| Formula | Space group | Method | Remark | Result |
|---|---|---|---|---|
| monoclinic Be$_2$Si$_2$As$_3$P | C2, #5 | r2SCAN+rVV10 | - | formation energy -0.33 eV atom⁻¹ |
| ε-lutetium sesquisulfide | - | r2SCAN, at 300 K with vibrations | - | V(300 K) from r2SCAN with phonon contributions 23.86 Å³/atom |
| Ba2GeO4 | Pnma | r2SCAN0 | without LO-TO splitting | highest phonon wavenumber at q = 0 (without LO–TO splitting) 806 cm^-1 |
| orthorhombic Cd$_2$ZnS$_3$ | Imm2, #44 | a photodiode's simulation (drift-diffusion, with HSE06's gap and carriers and r2SCAN+rVV10's spectrum) | - | photodiode quantum efficiency (QE) at 850 nm 0.00 % |